* Mn₂RuSi (space group I-4m2, tetragonal): r2SCAN with the RPA's correction average vacancy-set energy with RPA correction 1.53 eV
* SrPt₃Al₂ (space group P6/mmm, hexagonal): r2SCAN with the RPA's correction average vacancy-set energy with RPA correction 1.61 eV